HSE gives monoclinic AgAl2LiSeTe3 (Cm, monoclinic) a density of 4.605 g/cm³, a mean distance to the nearest neighbour of 2.553 Å, a lattice constant a of 8.458 Å, a lattice constant b of 8.293 Å, a lattice constant c of 7.705 Å and a β of the conventional cell of 122.7 °.
r²SCAN predicts that tetragonal As2SnZn (P-4m2, tetragonal) has a density of 5.490 g/cm³, a mean distance to the nearest neighbour of 2.502 Å, a lattice constant a of 4.161 Å, a lattice constant c of 5.835 Å and a mean distance from the As site to its 4 nearest neighbours of 2.544 Å. In experiments on As2SnZn (chalcopyrite, I-42d), the density is 5.53 g/cm³ (pycnometric).
r²SCAN predicts that monoclinic As2BaN (C2/m, monoclinic) has a density of 5.361 g/cm³, a mean distance to the nearest neighbour of 2.128 Å, a lattice constant a of 11.40 Å, a lattice constant b of 7.765 Å, a lattice constant c of 4.590 Å and a β of the conventional cell of 113.3 °.
r²SCAN gives In4NP2Bi (Pmm2) a density of 6.061 g/cm³, a mean distance to the nearest neighbour of 2.475 Å, a lattice constant a of 4.010 Å, a lattice constant b of 4.120 Å, a lattice constant c of 12.34 Å and a mean distance from the In site to its first shell of neighbours of 2.432 Å.
r²SCAN predicts that tetragonal Ca4ClPTe2 (I4/mmm, tetragonal) has a density of 3.391 g/cm³, a mean distance to the nearest neighbour of 2.943 Å, a lattice constant a of 6.072 Å, a lattice constant c of 12.80 Å and a mean distance from the P site to its 6 nearest neighbours of 2.947 Å.
HSE predicts that orthorhombic Au2HfRb2S4 (C222, orthorhombic) has a density of 5.875 g/cm³, a mean distance to the nearest neighbour of 2.687 Å, a lattice constant a of 6.038 Å, a lattice constant b of 13.55 Å, a lattice constant c of 6.021 Å and a mean distance from the Au site to its 4 nearest neighbours of 2.570 Å.
r²SCAN gives Hf4CoP (I422) a density of 12.62 g/cm³, a mean distance to the nearest neighbour of 2.697 Å, a lattice constant a of 6.268 Å, a lattice constant c of 5.384 Å and a mean distance from the Hf site to its 15 nearest neighbours of 3.114 Å.
r²SCAN predicts that tetragonal HgW8 (I4/mmm, tetragonal) has a density of 18.82 g/cm³, a mean distance to the nearest neighbour of 2.704 Å, a lattice constant a of 9.626 Å, a lattice constant c of 3.182 Å and a mean distance from the W site to its 14 nearest neighbours of 2.950 Å.
r²SCAN predicts that tetragonal TiW3 (P4/mmm, tetragonal) has a density of 15.76 g/cm³, a mean distance to the nearest neighbour of 2.737 Å, a lattice constant a of 4.479 Å, a lattice constant c of 3.148 Å and a mean distance from the Ti site to its 8 nearest neighbours of 2.737 Å.
r²SCAN gives Zr3Cd (Pm-3m) a density of 7.267 g/cm³, a mean distance to the nearest neighbour of 3.148 Å, a lattice constant a of 4.452 Å and a mean distance from the Cd site to its 12 nearest neighbours of 3.148 Å.
HSE gives ZnAsP (C2) a density of 4.705 g/cm³, a mean distance to the nearest neighbour of 2.358 Å and a mean distance from Zn to its 4 nearest neighbours of 2.514 Å.
HSE gives orthorhombic S4SnSr3 (Pmm2, orthorhombic) (at 6 gigapascals) a density of 4.317 g/cm³, a mean distance to the nearest neighbour of 2.841 Å and a mean distance from the Sr site to its first shell of neighbours of 3.199 Å.
r²SCAN gives tetragonal AlCuMg (I4mm, tetragonal) a density of 4.063 g/cm³, a mean distance to the nearest neighbour of 2.594 Å, a lattice constant a of 2.979 Å, a lattice constant c of 10.58 Å and a mean distance from the Cu site to its 12 nearest neighbours of 2.747 Å.
r²SCAN gives MgAgZn2 (I4/mmm) a density of 6.814 g/cm³, a mean distance to the nearest neighbour of 2.821 Å, a lattice constant a of 4.026 Å, a lattice constant c of 7.906 Å and a mean distance from the Ag site to its 12 nearest neighbours of 2.830 Å.
HSE predicts that triclinic Ag2CaS3SeSi (P1, triclinic) has a density of 4.179 g/cm³, a mean distance to the nearest neighbour of 2.323 Å, a lattice constant a of 6.142 Å, a lattice constant b of 6.129 Å, a lattice constant c of 6.153 Å and a mean distance from Se to its nearest neighbour of 2.299 Å.
GGA-PBEsol predicts that cubic CaSe4Sn3 (Pm-3m, cubic) has a density of 5.661 g/cm³, a mean distance to the nearest neighbour of 2.967 Å, a lattice constant a of 5.933 Å, a mean distance from Sn to its 6 nearest neighbours of 2.967 Å and a mean distance from Ca to its 6 nearest neighbours of 2.967 Å.
r²SCAN predicts that Li3TaSSe3 (R3m) has a density of 3.255 g/cm³, a mean distance to the nearest neighbour of 2.401 Å, a lattice constant a of 8.671 Å, a lattice constant c of 11.06 Å and a mean distance from the Li site to its 4 nearest neighbours of 2.603 Å.
r²SCAN predicts that tetragonal AlN5Sb4 (I-4m2, tetragonal) has a density of 5.759 g/cm³, a mean distance to the nearest neighbour of 2.035 Å, a lattice constant a of 3.256 Å, a lattice constant c of 31.77 Å and a mean distance from the Sb site to its 4 nearest neighbours of 2.413 Å.
r²SCAN gives orthorhombic AgK3Na2Te3 (Amm2, orthorhombic) a density of 3.765 g/cm³, a mean distance to the nearest neighbour of 3.182 Å, a lattice constant a of 5.103 Å, a lattice constant b of 14.37 Å, a lattice constant c of 7.865 Å and a mean distance from Na to its 12 nearest neighbours of 3.596 Å.
r²SCAN gives trigonal BiCdCl6Tl (P312, trigonal) a density of 4.215 g/cm³, a mean distance to the nearest neighbour of 2.719 Å, a lattice constant a of 6.976 Å, a lattice constant c of 6.904 Å and a mean distance from the Bi site to its 6 nearest neighbours of 2.729 Å.
r²SCAN gives tetragonal Al4AsO3 (I4/mmm, tetragonal) a density of 3.555 g/cm³, a mean distance to the nearest neighbour of 2.006 Å, a lattice constant a of 5.088 Å, a lattice constant c of 8.330 Å and a mean distance from the O site to its 6 nearest neighbours of 2.364 Å.
r²SCAN predicts that cubic CSc2 (Fd-3m, cubic) has a density of 3.193 g/cm³, a mean distance to the nearest neighbour of 2.288 Å, a lattice constant a of 9.466 Å and a mean distance from the Sc site to its 3 nearest neighbours of 2.288 Å.
r²SCAN gives orthorhombic Al5InSb6 (C222, orthorhombic) a density of 4.462 g/cm³, a mean distance to the nearest neighbour of 2.690 Å, a lattice constant a of 6.242 Å, a lattice constant b of 18.73 Å, a lattice constant c of 6.242 Å and a mean distance from the Sb site to its 4 nearest neighbours of 2.704 Å.
r²SCAN predicts that tetragonal AlRh2W (P4/mmm, tetragonal) has a density of 12.46 g/cm³, a mean distance to the nearest neighbour of 2.607 Å, a lattice constant a of 2.822 Å, a lattice constant c of 6.977 Å and a mean distance from the W site to its 12 nearest neighbours of 2.768 Å.